[r²SCAN+rVV10] Bi3OTe3 in P63/m: Bi–O nearest-neighbor distance = 2.22 angstrom, Bi–Te nearest-neighbor distance = 3.04 angstrom